| Crystal | Space group | System | Functional | Remark | Result |
|---|---|---|---|---|---|
| θ-Al2O3 | #12 | (Hf_Al + Si_Al) complex | r2SCAN meta-GGA | - | pairing energy (Hf_Al⁺ + Si_Al⁺ -> (Hf_Al–Si_Al)²⁺, energy released on pairing) -0.42 eV; pairing energy (Hf_Al⁻ + Si_Al⁺ -> (Hf_Al–Si_Al)⁰, energy released on pairing) 1.29 eV; pairing energy (Hf_Al⁻ + Si_Al⁰ -> (Hf_Al–Si_Al)⁻, energy released on pairing) 1.45 eV; pairing energy (Hf_Al⁻ + Si_Al⁻ -> (Hf_Al–Si_Al)²⁻, energy released on pairing) 1.32 eV |
| monoclinic HfO2 | #14 | (Nb_Hf + Vac_Hf) complex | r2SCAN meta-GGA | the host may rearrange around Nb_Hf–v_Hf(+1); Nb_Hf–v_Hf can rearrange into a lower defect; the host may rearrange around v_Hf(0) | pairing energy (Nb_Hf⁺ + Vac_Hf⁰ -> (Nb_Hf–Vac_Hf)⁺, energy released on pairing) 0.35 eV |
| zircon (ZrSiO4) | - | (Al_Si + N_O) complex | PBE0 | Al_Si–N_O(+4) has rearranged away from the named sites; N_O(+5) can rearrange into a lower defect; N_O(+5) may not be converged; the host may rearrange around N_O(+5) | pairing energy (Al_Si⁻ + N_O⁵⁺ -> (Al_Si–N_O)⁴⁺, energy released on pairing) 4.44 eV |
| wurtzite GaN | - | (As_N + P_N) complex | HSE06 hybrid DFT | - | pairing energy (Fermi level at the valence band maximum, energy released on pairing) 1.44 eV; pairing energy (Fermi level in the middle of the gap, energy released on pairing) -0.02 eV; pairing energy (Fermi level at the conduction band minimum, energy released on pairing) -0.02 eV; pairing energy (neutral pair from neutral constituents, energy released on pairing) -0.02 eV |
| ordered Hf0.5Zr0.5O2 | #7 | (Al_Hf + Si_Hf) complex, an ordered alloy | r2SCAN meta-GGA | the host may rearrange around Al_Hf–Si_Hf(+2); the host may rearrange around Al_Hf(+1) | pairing energy (Al_Hf⁺ + Si_Hf⁺ -> (Al_Hf–Si_Hf)²⁺, energy released on pairing) 0.78 eV |
| α-quartz SiO2 | - | (C_O + Vac_O) complex | PBE0 | C_O–v_O(-1) has rearranged away from the named sites | pairing energy (C_O⁻ + Vac_O⁰ -> (C_O–Vac_O)⁻, energy released on pairing) 1.72 eV |
| β-Si3N4 | P63/m | P on Si's site next to Si on N's site | PBE0 | some electrons of P_Si–Si_N(-4) may be the host's own; P_Si–Si_N(-4) may not be converged; P_Si–Si_N can rearrange into a lower defect; the host may rearrange around P_Si–Si_N(-4); some electrons of P_Si(-3) may be the host's own | pairing energy (P_Si³⁻ + Si_N⁻ -> (P_Si–Si_N)⁴⁻, energy released on pairing) 2.66 eV |
| InGaZnO4 | #10 | (N_O + Sn_Ga) complex, an ordered alloy | PBE0 | - | pairing energy (N_O⁰ + Sn_Ga⁺ -> (N_O–Sn_Ga)⁺, energy released on pairing) 0.00 eV; pairing energy (N_O⁻ + Sn_Ga⁺ -> (N_O–Sn_Ga)⁰, energy released on pairing) 0.81 eV |
| hexagonal BN | - | (H_i + H_i) complex | PBE0 | - | pairing energy (H_i⁻ + H_i⁺ -> (H_i–H_i)⁰, energy released on pairing) 2.91 eV; pairing energy (H_i⁻ + H_i⁻ -> (H_i–H_i)²⁻, energy released on pairing) -0.77 eV |
| hexagonal La2O3 | P-3m1 | F on O's site next to Zr on La's site | HSE06 hybrid DFT | a level of Zr_La(0) may be missing | pairing energy (F_O⁺ + Zr_La⁰ -> (F_O–Zr_La)⁺, energy released on pairing) 0.21 eV |
| monoclinic ZrO2 | P21/c | Mg on Zr's site next to Mg on Zr's site | HSE06 hybrid DFT | - | pairing energy (Mg_Zr²⁻ + Mg_Zr⁰ -> (Mg_Zr–Mg_Zr)²⁻, energy released on pairing) 0.58 eV; pairing energy (Mg_Zr²⁻ + Mg_Zr²⁻ -> (Mg_Zr–Mg_Zr)⁴⁻, energy released on pairing) -0.60 eV |
| cubic Y2O3 | - | (Al_Y + Ge_Y) complex | PBE0 | some electrons of Al_Y–Ge_Y(-3) may be the host's own; some electrons of Ge_Y(-3) may be the host's own | pairing energy (Al_Y⁰ + Ge_Y³⁻ -> (Al_Y–Ge_Y)³⁻, energy released on pairing) 0.53 eV |